At the PBEsol level, P at the coincidence interface of Ru(0001) with Ta-terminated WC-type TaN(0001) (one solute atom per 1.01 nm², matched at 16:13 surface cells, rotated by 13.9°, TaN strained by 2.2% and 2.2%) (remark: the same calculation in r2SCAN missed its lab check; an idealized interface, with no sites tried inside the TaN; the conductor would break within itself first) shows a change in Griffith work of interfacial separation per solute atom (Rice-Wang, negative if embrittling), solute on the ruthenium fracture surface of -0.99 eV.

At the r2SCAN molecular dynamics level, the recoil ejection of SiCl from the surface of clean Si(100)-p(2×2) buckled-dimer surface after addition of 3.4 Cl atoms per nm² (1.18 nm² cell, 0 K, one simulation of a 9.252 eV kick along the outward normal to the whole SiCl unit, which is anchored by 3 Si-Si bonds and whose Si sits 1.94 Å below the top atom) shows a SiCl restoring force (t = 9.83 fs) of 3.39 eV/Å, a SiCl restoring force (t = 20.48 fs) of 4.59 eV/Å, a SiCl restoring force (t = 34.36 fs) of 3.31 eV/Å, a SiCl restoring force (t = 51.15 fs) of 1.78 eV/Å, a SiCl restoring force (t = 69.59 fs) of 1.76 eV/Å and a SiCl restoring force (t = 93.03 fs) of 1.03 eV/Å.

According to LAK on r2SCAN geometries, a Ga atom (bonded to 5 O at 1.84 to 2.00 Å) in amorphous InGaO_x (In/Ga = 2/1) (no defects, quench #2) (remark: such values missed their lab check; a learned potential made the glass) has a gallium-71 quadrupolar coupling C_Q of 9.8 MHz.

According to r2SCAN on HSE06 geometries, O on N's site in β-Si3N4 in P63/m (charge -2, spin 1/2, on the N site with 3 Si at a mean 1.74 Å, about C1 symmetry, nucleus: N with 3 Si at 1.73 to 1.78 Å, 1.78 Å from the atom with the most spin) (remark: this charge is never the stable one; in a test radical the isotropic part was over 25% off the all-electron value) has an isotropic part of the nitrogen-14 hyperfine tensor of 44.0 MHz and a nitrogen-14 anisotropic hyperfine parameter (A∥ − a)/2 of 2.07 MHz.

According to r2SCAN+rVV10, the reaction BH3(g) → BH2* + H* (dissociative adsorption) at the two atoms of one dimer (bare Ge and bare Ge) on otherwise Cl-covered Ge(001)-2×1 (2.56 nm² cell) (remark: not checked against measurements) has an E_ads of the unreacted molecule (negative = bound) of -1.50 eV.

According to r²SCAN, Al-substituting W at the [001] symmetric tilt Σ5 (310) grain boundary in CsCl-type RhAl (Al substitutional site, 1.3 Å off the boundary plane, 1 solute/0.84 nm²) (remark: not checked against measurements) has a solute segregation energy, referenced to a substitutional site in bulk RhAl (negative values favour segregation) of -0.73 eV.

According to r²SCAN, ytterbium-doped Hf0.5Zr0.5O2, monoclinic P21/c polymorph, 12.5% cation-site substitution, 3.12% of O sites vacant as compensation (fully relaxed Hf14Zr14Yb4O62 supercell, one special quasi-random structure) (remark: not checked against measurements) has a smallest of the three pseudocubic lattice parameters of 5.185 Å, an intermediate pseudo-cubic cell parameter of 5.208 Å and a longest cell edge in the pseudocubic setting of 5.344 Å.

According to LAK on r2SCAN geometries, an In atom (bonded to 6 O; 2.30 Å from the defect) at interstitial H (charge -1; as a hydroxyl; nearest metals In at 2.3 Å, Zn at 2.4 Å, Zn at 2.6 Å, In at 2.7 Å and Zn at 2.7 Å) in amorphous InZnO_x (In/Zn = 1/3) (remark: such values missed their lab check, which had only other elements; a learned potential made the glass; it may ionize in a larger cell; metals trap two of the electrons, and in HSE06 such forms are almost never as stable as charge +1) has a ¹¹⁵In nuclear quadrupole coupling constant (C_Q) of -84 MHz.

At the B2GP-PLYP-D3(BJ)//ωB97X-D3(BJ) level, the gas-phase DEA process e⁻ + In(SiH3) → In + SiH3⁻ (remark: not checked against measurements) shows a thermochemical threshold at 0 K of 0.82 eV.

At the r2SCAN+rVV10 level, an unsupported (110) nanosheet comprising 7 cationic layers of orthorhombic Pca21-Hf0.5Zr0.5O2 (spontaneous polarization along c, Hf/Zr/Hf/Zr plane sequence, bare slab) (remark: this method missed its lab check) shows a Δd_1,2/d_bulk (cation layers counted from the higher-vacuum-level face) of -11.1 %, a Δd_2,3/d_bulk (cation layers counted from the higher-vacuum-level face) of 5.9 %, a Δd_3,4/d_bulk (cation layers counted from the higher-vacuum-level face) of -0.6 %, a Δd_4,5/d_bulk (cation layers counted from the higher-vacuum-level face) of -2.8 %, a Δd_5,6/d_bulk (cation layers counted from the higher-vacuum-level face) of 7.1 % and a Δd_6,7/d_bulk (cation layers counted from the higher-vacuum-level face) of -17.0 %.

At the r²SCAN level, interstitial F in RuAl in Pm-3m (most stable site, F next to 2 Al and 2 Ru, F taken from F2 gas) (remark: not checked against measurements) shows a solution energy without ZPE correction of 0.88 eV and a zero-point-corrected energy of solution ΔE_sol of 0.91 eV.

According to r²SCAN, a vacancy of Si in fluorite-type CoSi2 in Fm-3m (remark: not checked against measurements) has an elastic dipole P, with P_ij = P δ_ij (positive for expansion of the host) of -5.9 eV.

At the transition-state theory on HSE06-D3(BJ)//r2SCAN+rVV10 level, the etch step (*O)3SiH + HF(g) → (*O)2SiHF + *OH (HF breaking the Si-O back bond) on (101) surface of α-cristobalite SiO2 with a single-silanol density of 4.9 nm⁻² (1.63 nm² surface cell) (remark: r2SCAN+rVV10 missed its lab check on barriers) shows a decadic logarithm of the barrier-crossing frequency per vacant site in s⁻¹ from the gas at 1 Torr and 250 °C of -6.0, a decadic logarithm of the barrier-crossing frequency per vacant site in s⁻¹ from the gas at 1 Torr and 600 °C of -2.5, a log10 of the rate constant in s⁻¹ for passage from the adsorbed state through the TS at 25 °C of -12.6, a log10 of the rate constant in s⁻¹ for passage from the adsorbed state through the TS at 250 °C of -1.9 and a log10 of the rate constant in s⁻¹ for passage from the adsorbed state through the TS at 600 °C of 3.7.

At the r²SCAN level, an O atom (bonded to 3 In and 1 Ga; 3.35 Å from the defect) at an O vacancy (charge 0; the missing O was bonded to 2 In and 2 Ga; nearest metals Ga at 1.5 Å, In at 1.9 Å, In at 2.3 Å, Ga at 2.5 Å and Ga at 3.4 Å) in amorphous InGaO_x (In/Ga = 1/2) (remark: not checked against measurements; a learned potential made the glass; with the core hole its sign may differ) shows an initial-state O 1s binding energy relative to the average for oxygen in the defect-free film of -0.38 eV and an initial-state O 1s core-level shift (CLS) from the same atom's binding energy in the pristine structure of 0.00 eV.

According to r²SCAN, F segregant at the N-terminated Ir(111)/TiN(111) coincidence interface (solute on an Ir site 1.2 Å from the interface, one per 1.02 nm², 16:13 cell match, 13.9° rotation, TiN strain 0.8% and 0.8%) (remark: not checked against measurements; an idealized interface, with no sites tried inside the TiN; the solute relaxes over 1 Å off that site) has a segregation energy ΔE_seg from a bulk Ir substitutional site (negative if bound) of -3.37 eV.

According to rev-vdW-DF2//r2SCAN+rVV10, the reaction C2H5* + H* → C2H6(g) (recombinative desorption) at two bonded surface atoms (Ga-C2H5 and N-H) on otherwise uncovered (11-20) surface of GaN (1.14 nm² surface cell) (remark: not checked against measurements) has a reaction energy with products at infinite separation of 0.81 eV, an energy of reaction to the adsorbed products (desorption not included) of 0.52 eV and an energy of desorption of the gaseous product of 0.29 eV.